{"formula": "Lu/Nb co-substituted Pca2₁ Hf0.5Zr0.5O2 (Lu on 12.5% of cation sites, Nb on 12.5% of cation sites)", "case": "no applied stress, random alloy modelled by one Hf12Zr12Lu4Nb4O64 SQS, single-domain, axis convention: 1 the longest axis, 3 parallel to P on the fluorite-referenced branch", "xc": "DFT (LDA)", "remark": "not checked against measurements", "d33 piezoelectric coefficient [pm/V]": -3.0, "d31 piezoelectric coefficient [pm/V]": -1.9, "d32 piezoelectric coefficient [pm/V]": -2.2, "d15 piezoelectric coefficient [pm/V]": -2.3, "d24 piezoelectric coefficient [pm/V]": 9.1, "d33,f with in-plane substrate clamping, along c [pm/V]": -4.44}
{"formula": "Li and B co-doped wurtzite ZnO (8.33% and 8.33% of cation sites, respectively)", "case": "zero pressure, one Zn40Li4B4O48 SQS, single-domain state", "xc": "DFT-r2SCAN", "remark": "the same calculation in r2SCAN+rVV10 missed its lab check", "d33 piezoelectric coefficient [pm/V]": 12.1, "d31 piezoelectric coefficient [pm/V]": -5.5, "d15 piezoelectric coefficient [pm/V]": -11.2, "d33,f with in-plane substrate clamping, along c [pm/V]": 7.13}
{"formula": "wurtzite AlN with Mg on 16.7% of the cation sites and V on 8.33% of the cation sites", "case": "stress-free, one quasi-random Al36Mg8V4N48 cell, single domain", "xc": "DFT-PBEsol", "remark": "the same calculation in r2SCAN+rVV10 missed its lab check", "d33 piezoelectric coefficient [pm/V]": 9.1, "d31 piezoelectric coefficient [pm/V]": -3.5, "d15 piezoelectric coefficient [pm/V]": -2.9, "d33,f with in-plane substrate clamping, along c [pm/V]": 6.28}
{"formula": "AlN (wurtzite), Sc content 27.1% of cation sites", "case": "zero pressure, one Al35Sc13N48 SQS, single-domain state", "xc": "DFT-PBEsol", "d33 piezoelectric coefficient [pm/V]": 19.4, "d31 piezoelectric coefficient [pm/V]": -7.2, "d15 piezoelectric coefficient [pm/V]": -2.8, "d33,f with in-plane substrate clamping, along c [pm/V]": 10.87}